Calculated properties

orthorhombic Ba3 O9 Ti2 Zr1 in Cmm2, +1.6% biaxial strain in the (100) plane by r²SCAN → maximum first-shell bond length around zirconium 2.145 angstrom, lattice strain Δd/d0 of the (100) planes -0.862 %
orthorhombic La1 O6 Rb1 Zr2 in Amm2, +1.6% biaxial strain in the (001) plane by PBE → maximum first-shell bond length around zirconium 2.166 angstrom, lattice strain Δd/d0 of the (001) planes -1.113 %
orthorhombic As4 Hf1 Zr1 in Pmn21, -1.5% biaxial strain in the (100) plane by LDA → maximum first-shell bond length around zirconium 2.884 angstrom, lattice strain Δd/d0 of the (100) planes 1.245 %
orthorhombic Ge1 Ni2 Zn1 Zr2 in Amm2, -2% uniaxial strain along [010] by PBE → maximum first-shell bond length around zirconium 3.332 angstrom, mean transverse strain ε_trans 0.560 %
orthorhombic Hf1 O8 Ti1 Zr2 in Pmm2, at 5 GPa by LDA → maximum first-shell bond length around zirconium 2.383 angstrom, change in cell volume -2.340 %
monoclinic Cu1 Zr1 in Cm, +0.8% uniaxial strain along [100] by PBEsol → maximum first-shell bond length around zirconium 3.308 angstrom, mean transverse strain ε_trans -0.308 %
orthorhombic HfZrO4 (hafnium zirconate) in Pmmn, +2% uniaxial strain along [010] by PBE → maximum first-shell bond length around zirconium 2.095 angstrom, mean transverse strain ε_trans -0.645 %
SrZrO3 in Pnma, +0.75% uniaxial strain along [010] by PBEsol → maximum first-shell bond length around zirconium 2.104 angstrom, mean transverse strain ε_trans -0.190 %
ZrTi3O8 in C222, -1.5% uniaxial strain along [001] by PBEsol → maximum first-shell bond length around zirconium 2.115 angstrom, mean transverse strain ε_trans 0.655 %
orthorhombic Hf3 O8 Zr1 in Pmm2 by LDA → maximum first-shell bond length around zirconium 2.332 angstrom
monoclinic Hf5 N6 Zr1 in P2/m, -1% biaxial strain in the (001) plane by r²SCAN → maximum first-shell bond length around zirconium 2.299 angstrom, lattice strain Δd/d0 of the (001) planes 0.848 %
triclinic Hf2 O8 Sn1 Zr1 in P1, +0.8% uniaxial strain along [001] by PBEsol → maximum first-shell bond length around zirconium 2.319 angstrom, mean transverse strain ε_trans -0.226 %
orthorhombic Hf5 Pt6 Zr5 in Amm2, +0.5% biaxial strain in the (001) plane by r²SCAN → maximum first-shell bond length around zirconium 3.454 angstrom, lattice strain Δd/d0 of the (001) planes -0.459 %
orthorhombic O6 Si2 Zr1 in C222, +2.4% biaxial strain in the (001) plane by r²SCAN → maximum first-shell bond length around zirconium 1.960 angstrom, lattice strain Δd/d0 of the (001) planes -3.209 %
orthorhombic Hf1 O6 Sr2 Zr1 in Amm2, at 4 GPa by PBE → maximum first-shell bond length around zirconium 2.092 angstrom, change in cell volume -2.526 %
orthorhombic Pb2ZrTiO6 (lead zirconate titanate 50/50) in Pmm2, -0.75% uniaxial strain along [100] by PBEsol → maximum first-shell bond length around zirconium 2.339 angstrom, mean transverse strain ε_trans 0.319 %
BaSrZr2O6 in Amm2, +2.4% uniaxial strain along [001] by PBEsol → maximum first-shell bond length around zirconium 2.147 angstrom, mean transverse strain ε_trans -0.597 %
monoclinic Hf1 N3 Ti1 Zr1 in C2/m, +0.5% biaxial strain in the (001) plane by r²SCAN → maximum first-shell bond length around zirconium 2.294 angstrom, lattice strain Δd/d0 of the (001) planes -0.382 %
monoclinic C1 N1 Zr2 in C2/m, +2.4% biaxial strain in the (001) plane by PBE → maximum first-shell bond length around zirconium 2.413 angstrom, lattice strain Δd/d0 of the (001) planes -1.159 %
monoclinic Hf1 O8 Ti2 Zr1 in Pm, -1% uniaxial strain along [001] by PBEsol → maximum first-shell bond length around zirconium 2.105 angstrom, mean transverse strain ε_trans 0.423 %
monoclinic zirconium oxide, +1.5% biaxial strain in the (001) plane by PBEsol → maximum first-shell bond length around zirconium 2.279 angstrom, lattice strain Δd/d0 of the (001) planes -1.352 %
orthorhombic Pt1 Si4 Zr1 in Amm2, at 6 GPa by PBEsol → maximum first-shell bond length around zirconium 2.775 angstrom, change in cell volume -3.940 %
monoclinic ZrTiO4 (zirconium titanate) in Pc, -2.4% biaxial strain in the (010) plane by LDA → maximum first-shell bond length around zirconium 2.166 angstrom, lattice strain Δd/d0 of the (010) planes 2.785 %
orthorhombic Hf1 N6 Zr5 in Pmmm by PBEsol → maximum first-shell bond length around zirconium 2.303 angstrom